Computed values

In the lab, MnPO4 (phase not stated) shows a Curie-Weiss temperature of -53 K. With r2SCAN fit to orders, we obtain for MnPO4 (manganese(III) phosphate) (C2/c) a spin-wave bandwidth (total-energy mapping method) of 8 meV, a θCW (fit to energies of magnetic configurations) of 34 K and a magnon stiffness by total-energy mapping analysis of 17 meV Å².